Within DD-PBE0 on HSE06 geometries, the (B_Si–Vac_Si) defect complex in diamond cubic elemental silicon (No. 227) (charge 0, spin 1/2, about Cs symmetry, nucleus: Si with 4 Si at 2.35 to 2.36 Å, 3.81 Å from the atom with the most spin, mean of 2 alike) (remark: the isotropic part lacks core polarization) is found to have a Fermi-contact hyperfine coupling a for silicon-29 of -26.4 MHz and a b(²⁹Si) (A∥ = a + 2b) of -4.42 MHz.